DFT results

restructured bare (001) surface of monoclinic HfO2 following uptake of 2.8 HCl per nm², 1.05 nm² cell; r²SCAN+rVV10 (remark: from a provisional projection); mean ICOHP per Cl-Hf bond, added Cl with 2 Hf neighbors -3.22 eV; average Cl–Hf ICOBI of added Cl atoms coordinated to 2 Hf 0.47
e + MgHCl → H + MgCl+ + 2e (dissociative ionization, gas phase); ωB97M-V//ωB97X-D3(BJ) (remark: not checked against measurements); 0 K thermochemical threshold energy 10.67 eV
gaseous InMe3(py), name: trimethyl(pyridine)indium; ωB97M-V//ωB97X-D3(BJ); C 2p character of the excess-electron orbital in the relaxed anion 72 %; N 2p character of the excess-electron orbital in the relaxed anion 25 %; rms radius of the added electron's orbital at the anion equilibrium geometry 2.0 angstrom
supported In_2 cluster on bare α-Al2O3(0001), lowest form found, unreacted with the surface; DFT-PBEsol (remark: the same calculation in r2SCAN+rVV10 missed its lab check); binding energy per atom relative to isolated adatoms (positive = bound) 0.42 eV; energy required to detach a single atom from the cluster onto the bare surface as an isolated adatom 0.83 eV; average binding energy per atom of the supported cluster, free-atom reference (positive = bound) 2.04 eV
Si2N2O (Cmc21), Al on Si's site next to a vacancy of O, charge 0, spin 1/2, about C1 symmetry, nucleus: Al with 3 N at 1.79 to 1.80 Å, part of the defect, 3.14 Å from the atom with the most spin; DD-PBE0 on HSE06 geometries (remark: this charge is never the stable one); ²⁷Al nuclear quadrupole coupling constant (NQCC) 21.6 MHz; atomic spin population (Voronoi partitioning) 0.202 electrons
P42/nmc-phase ZrO2 whose cation sites are 6.25% Al and whose O sites are 1.56% vacant, the vacancies compensating the dopant, clamped to the polar phase's (111) plane at -1% biaxial strain, in its own lowest orientation, one quasi-random Zr30Al2O63 cell; DFT-PBEsol (remark: not checked against measurements); calculated Eg (counting any defect levels) 3.85 eV
reactant complex of the gas-phase abstraction Pt(MeCp)(CH3)3 + NH2 → Pt(MeCp)(CH2)(CH3)2 + NH3, doublet; r²SCAN-D4//ωB97X-D3(BJ) (remark: not checked against measurements); enthalpy relative to the separated reactants at 298 K -10.3 kJ/mol
substitutional F on the O site in amorphous In-Zn-O (In:Zn = 5:1), at an O site originally bonded to Zn at 1.93 Å, In at 2.10 Å, In at 2.14 Å; DFT (r2SCAN) (remark: a learned potential made the glass; not checked against measurements; one site in one model; the ion has left its site, so it's more like an interstitial near a neutral vacancy; in a larger cell the conduction band may take its electrons; includes a lasting rearrangement of the glass); (+/-) thermodynamic transition level below the conduction band edge -1.44 eV
interstitial hydrogen in amorphous InGaZnO4 quenched at 3 K/ps, charge -1, with H bonded to Zn at 1.81 Å, Zn at 1.97 Å, Ga at 2.03 Å, and 2.54 Å from the nearest O; DFT (r2SCAN) (remark: a learned potential made the glass; this method's wavenumbers just missed their lab check); highest harmonic vibrational frequency of H 1195 cm^-1; Bader net charge on hydrogen -0.50 e
gaseous MoEtCl, name: chloro(ethyl)molybdenum; ωB97X-D3(BJ); vibrational zero-point energy 1.768 eV
gaseous GaMe2I, name: iododimethylgallium; ωB97M-V//ωB97X-D3(BJ); rms radius of the added electron's orbital at the anion equilibrium geometry 2.2 angstrom
the reaction SiCl4* → SiCl3* + Cl* on Ni/Si-terminated NiSi(111) precovered with 2.6 Si per nm², 1.16 nm² cell; harmonic transition-state theory on RPBE//rev-vdW-DF2 (remark: may be too fast, as any rise to the separated fragments isn't counted); log10 of the reactive sticking coefficient at 300 °C -13.5
amorphous Si3N4 surface with 4.3 NH2 nm⁻² and 4.3 NH nm⁻², reaction [C2H3O2]* + Hf(MeCp)2Me(OMe) → Me* + [C2H3O2]Hf(MeCp)2(OMe) (Hf(MeCp)2Me(OMe) = methoxo(methyl)bis(methylcyclopentadienyl)hafnium) at a full inhibitor layer of acetic acid (bound by AcOH + NH2* → C2H3O2* + NH3; 4.3 per nm²), less one molecule per cell,, 1.16 nm² cell; optB88-vdW//r²SCAN+rVV10 (remark: not checked against measurements; its edge-sharing tetrahedra may be unusually reactive; one patch of a glass that a learned potential made; the slab has a lower form); adsorbed-product state energy with respect to the isolated reactants -1.72 eV; reaction energy to the fully separated products, referenced to the separated reactants -0.66 eV
gas-phase reaction Ru(CO)(N2)⁻ → Ru(CO)⁻ + N2; ωB97M-V//ωB97X-D3(BJ) (remark: not checked against measurements; unsure, as CCSD(T) disagrees); dissociation energy at 0 K 0.90 eV
hydroxylated cubic bixbyite In2O3(111) (3.4 bridging OH/nm²), surface In atom (bonded to 5 O; 1.5 Å below the adsorbate-free surface's top heavy atom) beside the adsorbed product of the step O-H* + HfCl4 → O-HfCl3* + HCl, coverage 0.56 per nm²; r²SCAN+rVV10 (remark: the product may have lower forms); min. In-O bond distance 2.08 angstrom; largest bonded In–O distance 2.28 angstrom
MgO (Fm-3m), in tension along [111], other stresses relaxed; DFT (r2SCAN) (remark: past the first instability in r2SCAN); transverse strain ε⊥ orthogonal to [1-10] and the load under an applied tensile strain of 17.5% -0.6 %; transverse strain ε⊥ orthogonal to [1-10] and the load under an applied tensile strain of 20% -0.4 %; transverse strain ε⊥ orthogonal to [1-10] and the load under an applied tensile strain of 22.5% -0.1 %; transverse strain ε⊥ orthogonal to [1-10] and the load under an applied tensile strain of 25% 0.1 %; transverse strain ε⊥ orthogonal to [1-10] and the load under an applied tensile strain of 27.5% 0.4 %; transverse strain ε⊥ orthogonal to [1-10] and the load under an applied tensile strain of 30% 0.8 %
GaP, vanadium on the Ga site, neutral, 2 unpaired electrons, 1e20 defects/cm³; HSE06 (partly with r²SCAN force constants) + T-matrix and Boltzmann transport (remark: the same calculation in r2SCAN missed its lab check; leaves out scattering by the defect's spin or reorientation; from a small supercell, whose images affect the defect strongly); lattice thermal conductivity at 300 K with defect scattering from the mass difference only 103 W m⁻¹ K⁻¹; κL (300 K, defect IFC perturbation only) 73.2 W m⁻¹ K⁻¹
CHC on Cu(111), 0.9 nm² cell; r²SCAN+rVV10//rev-vdW-DF2; average formation energy per adsorbate at a coverage of 1.1 nm⁻², relative to gas-phase CH4 and H2 3.89 eV; average formation energy per adsorbate at a coverage of 4.4 nm⁻², relative to gas-phase CH4 and H2 3.97 eV; average formation energy per adsorbate at a coverage of 5.5 nm⁻², relative to gas-phase CH4 and H2 4.08 eV; average formation energy per adsorbate at a coverage of 6.7 nm⁻², relative to gas-phase CH4 and H2 4.17 eV; average formation energy per adsorbate at a coverage of 7.8 nm⁻², relative to gas-phase CH4 and H2 4.24 eV; average formation energy per adsorbate at a coverage of 8.9 nm⁻², relative to gas-phase CH4 and H2 4.40 eV
non-crystalline Ga-Zn oxide of metal composition Ga:Zn = 1:1, O atom (neighbours Ga at 1.83 Å (which has 3 O), Zn at 1.94 Å (4 O), Ga at 1.99 Å (5 O); 5.79 Å from the defect) at an O vacancy holding one H (charge 0; as H on metal; the missing O was bonded to 2 Ga and 1 Zn; nearest metals Zn at 1.9 Å, Ga at 1.9 Å, Ga at 2.3 Å, Zn at 3.3 Å and Ga at 3.3 Å); LAK on r²SCAN geometries (remark: a learned potential made the glass; this form is never the stable one in HSE06); s-orbital spin population in the atom's PAW sphere 0.004 electrons; p contribution to the atom's net spin in its projector augmented-wave (PAW) sphere 0.088 electrons
Ru (P63/mmc, hexagonal), N adatom on the (0001) surface, unreconstructed, with the A step (close-packed, with a square microfacet), on the vicinal (01-19) surface with terraces 10.5 Å wide on average, between A and B steps in turn, one N per 8.1 Å of step, with N at the step, bonded to 1 Ru of the step's edge; DFT-PBEsol (remark: not checked against measurements; on a coarse k-mesh; may be a saddle); relative energy ΔE with respect to the preferred site at the step 1.69 eV
amorphous Ga2O3, O atom (bonded to 3 Ga at 1.81 to 1.89 Å), defect-free, quenched sample 1; HSE06 on r²SCAN geometries (remark: such values missed their lab check; a learned potential made the glass); C_Q (e²qQ/h) of ¹⁷O 5.07 MHz
amorphous In-Ga-Zn-O (In:Ga:Zn = 2:1:2), O atom (bonded to 1 In and 3 Zn; 2.45 Å from the defect) at an O vacancy (charge +2; the missing O was bonded to 1 Ga and 3 Zn; nearest metals Ga at 2.1 Å, Zn at 2.2 Å, Zn at 2.3 Å, Zn at 2.7 Å and Zn at 3.2 Å); HSE06 on r²SCAN geometries (remark: such values missed their lab check; a learned potential made the glass; includes a lasting rearrangement of the glass); C_Q (e²qQ/h) of ¹⁷O -1.84 MHz
layer-doped t-HfO2 (P42/nmc, Zr cation fraction 75%, adjacent cation planes parallel to the polar phase's bc plane filled in succession), stress-free, Zr24Hf8O64 cell; HSE06 on r²SCAN+rVV10 geometries (remark: the same calculation in r2SCAN+rVV10 missed its lab check); energy difference from the polar Pca2_1 phase, E − E(Pca2_1) 42.8 meV per formula unit
bare p(2×2) buckled-dimer (100) surface of silicon modified by adding 8.5 chlorine atoms per square nanometer, recoil ejection of SiCl3 from the surface, kick along the outward normal to the group SiCl3 as a whole, which has 1 Si-Si bond to the surface and whose Si lies 1.35 Å below the highest atom, 1.18 nm² cell at 0 K; HSE06 on r²SCAN geometries (remark: the same calculation in r2SCAN missed its lab check on differences between elements' cohesive energies); unrelaxed removal energy of neutral SiCl3 (all atoms fixed) 2.52 eV